DFT results

formula	symmetry	case	method	remark	result
Cu	#225	ordered substitutional alloy with As occupying 1/16 of the Cu sites, neutral Cu15As cell of symmetry Im-3m, in tension along [110], other stresses relaxed	GGA-PBEsol	-	Cauchy stress at 10% tensile strain 4.33 GPa
solid In2(C5H9O2)2(C4H9)4 (C5H9O2 has SMILES [O-]CC1CCCO1, C4H9 has SMILES [CH2-]C(C)C)	-	molecular crystal, space group P-1, 1 formula unit per primitive cell, hypothetical packing copied from the Al analogue	PBE0-D4//rev-vdW-DF2	the same calculation in rev-vdW-DF2 missed its lab check on differences between like compounds; melting and decomposition are ignored; this method overstates metal-organics' vapor pressures, on average over tenfold	base-10 logarithm of the vapor pressure in Pa at 25 °C -4.3; base-10 logarithm of the vapor pressure in Pa at 150 °C 3.0; base-10 logarithm of the vapor pressure in Pa at 200 °C 4.8; base-10 logarithm of the vapor pressure in Pa at 250 °C 6.3; sublimation temperature T_sub at a vapour pressure of 1 mmHg 403 K
pristine Mo(110)	-	surface Mo atom (bonded to 10 Mo, and to Si and I of the adsorbate; 0.1 Å above the adsorbate-free surface's top heavy atom; one of 3 alike) beside reacted SiI4 (split into Si (on Mo) and 4 × I (on Mo)), coverage 0.89 per nm²	r2SCAN ΔSCF on r2SCAN+rVV10 geometries	its lab check passed, but had no case like this; other products may be lower	Mo 3d5/2 binding energy (referenced to the Fermi level, calibrated to one measured line) 227.76 eV; Mo 3d5/2 binding energy shift relative to the substrate peak -0.13 eV; initial-state contribution to the Mo 3d5/2 core-level shift relative to the substrate peak -0.08 eV; final-state component of the Mo 3d5/2 CLS (referenced to the substrate line) -0.05 eV
reaction SiHCl₃* → SiHCl₂* + Cl* on Ni-terminated δ-Ni₂Si(100) (axes b < a < c) precovered with 13.4 Si per nm²	-	1.05 nm² cell	RPBE//rev-vdW-DF2	the reactant is unbound in this method, so this means little	ETS − EIS, with the adsorbed reactant as initial state 0.65 eV
the gas-phase ligand exchange ScCp2Cl + SiH3N(CH3)2 → Sc(N(CH3)2)Cp2 + SiH3Cl	-	-	collision-limit rate theory on PBE0-D3(BJ)//ωB97X-D3(BJ)	not checked against measurements; no saddle was found, and the real rate may be far lower	base-10 logarithm of an upper limit to the limiting high-pressure rate constant k∞ in cm³ molecule⁻¹ s⁻¹ at 100 °C -24.3; base-10 logarithm of an upper limit to the limiting high-pressure rate constant k∞ in cm³ molecule⁻¹ s⁻¹ at 200 °C -21.5; base-10 logarithm of an upper limit to the limiting high-pressure rate constant k∞ in cm³ molecule⁻¹ s⁻¹ at 300 °C -19.7; base-10 logarithm of an upper limit to the limiting high-pressure rate constant k∞ in cm³ molecule⁻¹ s⁻¹ at 400 °C -18.4
gallium vacancy near the interface of SiO₂ with the two polar faces of Al₀.₂₅Ga₀.₇₅N	-	0.8 Å into the Al0.25Ga0.75N from interface 1, the metal face, (0001), of Al0.25Ga0.75N against SiO2, at a site bonded to 3 N + 1 O	HSE06	one site in one model; a metastable level; includes a wider rearrangement of the stack; not converged with the cell's size; this method missed its lab check	defect level above the Al₀.₂₅Ga₀.₇₅N VBM for a change of charge from 0 to -1 with atoms frozen in the initial-state geometry 3.00 eV; E_relax after vertical transition (0 → -1) 0.86 eV; defect level above the Al₀.₂₅Ga₀.₇₅N VBM for a change of charge from -1 to 0 with atoms frozen in the initial-state geometry 1.33 eV; E_relax after vertical transition (-1 → 0) 0.81 eV; configuration-coordinate difference ΔQ between the 0 and -1 charge states 2.3 amu^½ Å
4H-SiC	-	complex of C-site Cl and H at an interstitial site, on the hexagonal site of C, net spin 1 μB at charge +1 and 0 μB at charge 0, in a metastable form at charge +1	r²SCAN	depends on the cell's size; such energies were too low in their lab check	vertical photoluminescence energy for electron capture at charge +1 0.20 eV; vertical optical ionization energy, electron to the conduction band, initial charge state 0 0.91 eV; Eem^vert (h⁺ capture, initial q = 0) 1.70 eV; vertical valence-band-to-defect transition energy, initial charge +1 2.40 eV
Sn on Si's site near the interface of pseudomorphic Si0.75Ge0.25 on Si(001)	-	2.1 Å into the Si0.75Ge0.25 from interface 1, at a site bonded to 4 Si	TASK	one site in one model; shallow levels aren't counted	lowest-energy charge state over the entire Si₀.₇₅Ge₀.₂₅ bandgap 0.00 e
hydroxylated hexagonal La₂O₃(0001) (10.0 OH/nm²)	-	Cl atom (in Cl2HSi; bonded to Si; accepting an H bond from O; one of 2 alike) of reacted SiHCl3 (split into Cl2HSi (on O) and Cl (on La)), coverage 0.83 per nm²	PBEsol ΔSCF on r2SCAN+rVV10 geometries	not checked against measurements; one of several forms of this termination; the surface is metastable, as it has a lower form; other products may be lower; a little less sure, as it converged slowly	Cl 2p3/2 binding energy minus that of Cl bonded to Si in gaseous SiHCl₃ -2.61 eV
interfacial Mg in the Ru(0001)/Ti-TiN(111) coincidence interface (Ti-terminated TiN)	-	one solute atom per 1.01 nm², matched at 16:13 surface cells, rotated by 13.9°, TiN strained by 0.3% and 0.3%	r²SCAN	not checked against measurements; an idealized interface, with no sites tried inside the TiN; the conductor would break within itself first	fracture-surface segregation energy of a solute in Ru, from a bulk substitutional site to the Ru fracture surface, negative if bound -1.74 eV
O vacancy with added NH near the interface of SiO2 on relaxed Si0.25Ge0.75(001)	-	0.0 Å into the amorphous SiO2 from interface 1	r²SCAN	one site in one model; one charge is only metastable; the passivant doesn't stay bonded at the defect; its rebonding leaves an atom further out short of a bond; the same calculation in HSE06 missed its lab check	(0/-1) charge transition level above the VBM of Si₀.₂₅Ge₀.₇₅ 2.50 eV; (0/-2) charge transition level above the VBM of Si₀.₂₅Ge₀.₇₅ 1.36 eV
amorphous In-Zn oxide (In:Zn = 2:1)	-	O atom (bonded to 3 In; 3.88 Å from the defect) at an O vacancy holding two H (charge +2; as one H on metal and a hydroxyl; the missing O was bonded to 2 In and 2 Zn; nearest metals Zn at 2.2 Å, In at 2.2 Å, Zn at 2.3 Å, In at 2.6 Å and In at 2.9 Å)	r²SCAN	such values missed their lab check; a learned potential made the glass; includes a lasting rearrangement of the glass	¹⁷O QCC (C_Q) 3.56 MHz; EFG tensor asymmetry 0.42
In-Ga-Zn oxide (amorphous, 1:4:1 metal atomic ratio)	-	Ga atom (bonded to 4 O; to 5 O without the defect; 2.27 Å from the defect) at an O vacancy (charge 0; the missing O was bonded to 3 Ga; nearest metals Ga at 2.2 Å, Ga at 2.3 Å, Ga at 2.3 Å, Zn at 2.8 Å and Ga at 3.1 Å)	r²SCAN	such values missed their lab check; a learned potential made the glass; includes a lasting rearrangement of the glass	gallium-71 quadrupolar coupling C_Q 14.3 MHz; EFG tensor asymmetry 0.72
dissociation of adsorbed HCOOH into adsorbed CHOH and O on CH₂CHCH₂-precovered Rh(211) (2.8 CH₂CHCH₂ per nm²)	-	1.07 nm² cell	RPBE//rev-vdW-DF2	the barrier may be too high, as the path starts above the reactants' lowest state; the layer rearranges into a higher form than its reference, and a lower one may exist; the reactant is unbound in this method, so this means little	ETS − EIS, with the adsorbed reactant as initial state 1.55 eV
clean, distorted cubic TaN(100) surface	-	Cl atom (bonded to 2 Ta of the surface) of reacted SiCl2 (split into ClSi (on N and Ta) and Cl (on Ta)), coverage 0.65 per nm²	r2SCAN on r2SCAN+rVV10 geometries	the thin slab distorts; the surface is metastable, as it has a lower form; includes a rearrangement of the slab; other products may be lower	initial-state Bader charge of Cl (no core hole) -0.69 e; final-state Bader charge of Cl, including the core-hole charge -0.04 e; ΔN_Bader of the adsorbate (core-hole state minus ground state, overestimates charge transfer) 0.40
bare MgO(100)	-	band of the symmetric C-H stretch of CH3 bonded to Mg and Si (one mode per cell) at the reacting site after the step SiMe3(NMe2) → SiMe3* + NMe2*, 1.4 nm² cell	HSE06-D3(BJ)	such values missed their lab check in r2SCAN+rVV10; the product may have lower forms	band position (harmonic approximation) 3031 cm⁻¹
ZnTe (F-43m) with Cl on 6.25% of the Te sites (1.1×10²¹ cm⁻³)	-	periodic array of neutral dopants, at the undoped r2SCAN+rVV10 lattice, no spin-orbit coupling	HSE06 on r2SCAN geometries	not checked against measurements	conduction band edge shift ΔEc on doping (lowest split level) -0.442 eV; spectral weight of the lowest level formed by splitting of the conduction band edge Ec 82 %; ΔEC on doping, 2nd-lowest sublevel of the split edge 0.615 eV; Bloch spectral weight of the next-to-lowest level of the split CB edge 11 %
Al(C₆H₄O₂)₃³⁻ (aq)	-	octahedral, singlet, ligand bound by 6 phenolic O; ligand, in any protonation state: catecholate	B3LYP-D4/C-PCM with no outer waters	-	aluminum–phenolic O bond length 1.922 Å
α-cristobalite SiO₂ (101) with a trimethylsiloxy grafting density of 2.4 nm⁻² and a surface OH density of 2.4 nm⁻²	-	N atom (in a molecule with no bond to the surface; bonded to 2 C and Sn; one of 3 alike) of intact adsorbed Sn(NMe2)4, coverage 0.61 per nm²	PBEsol ΔSCF on r2SCAN+rVV10 geometries	not checked against measurements; one of several forms of this termination; at best metastable, as a reacted form is lower	N 1s core-electron binding energy shift (ΔCEBE) relative to N attached to 2 C and one Sn in gaseous Sn(N(CH3)2)4 -0.60 eV
monoclinic HfO₂	#14	complex of Hf-site Sc and Hf-site Sn, charge 0, spin 1/2, about C1 symmetry, nucleus: O with 2 Hf at 2.14 to 2.23 Å and 1 Sc at 2.19 Å, with the most spin	HSE06	-	a_iso(¹⁷O) -44.7 MHz; electron–nuclear dipolar coupling constant T for ¹⁷O (A∥ = A_iso + 2T) -122 MHz; eQV_zz/h at the ¹⁷O nucleus -14.4 MHz; asymmetry parameter of the electric-field-gradient (EFG) tensor 0.09; Voronoi spin population of the atom 0.827 electrons; PAW-sphere s spin population of the atom 0.012 electrons
the aqueous oxidation of the Si-H bond of Si(SiH3)(OH)2-H (a cluster model of silicon) by H2O2 with F⁻	-	3 further explicit waters, etchant at 1 mol/L, its parts already together, multistep oxidation	LC-ωPBE-D3(BJ)/SMD//B3LYP-D4	this method missed its lab check	relative Gibbs energy of the pre-reactive complex (25 °C, separated reactants as zero) 6.1 kJ/mol; ΔG_TS1 vs. isolated reactants (Si–O bond making plus 2 H transfers, T = 25 °C) 89.5 kJ/mol; ΔG(INT) vs. separated reactants (adduct, 25 °C) 43.6 kJ/mol; ΔG(TS2) relative to separated reactants at 25 °C, H–O forms, Si–H breaks, O–O breaks and 2 H transfers 124.2 kJ/mol; ΔGPC relative to isolated reactants (T = 25 °C) -435.5 kJ/mol
amorphous Ga-Zn oxide (Ga:Zn = 2:1)	-	Ga atom (bonded to 5 O; 3.59 Å from the defect) at an O vacancy holding one H (charge -1; as H on metal; the missing O was bonded to 2 Ga and 1 Zn; nearest metals Ga at 1.6 Å, Zn at 1.8 Å, Ga at 3.1 Å, Zn at 3.4 Å and Ga at 3.5 Å)	r²SCAN	not checked against measurements; a learned potential made the glass; metals trap two of the electrons; without the cell's charged background, about 0.2 eV higher per unit of positive charge; with the core hole its sign may differ	initial-state Ga 1s core-level shift (CLS) from the mean Ga binding energy in the defect-free film -0.08 eV; Ga 1s binding energy shift in the initial-state approximation, relative to the same atom without the defect -0.05 eV
In-Ga-Zn oxide (amorphous, 4:1:1 metal atomic ratio)	-	O atom (bonded to 4 In at 2.15 to 2.47 Å), defect-free, quenched sample 6	LAK on r2SCAN geometries	such values missed their lab check; a learned potential made the glass	¹⁷O QCC (C_Q) -1.93 MHz
bare Pt(111)	-	ordered monolayer of the alcohol C4H10O (R-OH → RO* + ½ H2, R = butyl)	optB88-vdW on rev-vdW-DF2 geometries	this kind of calculation missed its lab check	surface density that minimises the energy per adsorbed molecule (3.75, 4.28 and 5 compared) 3.75 molecules/nm²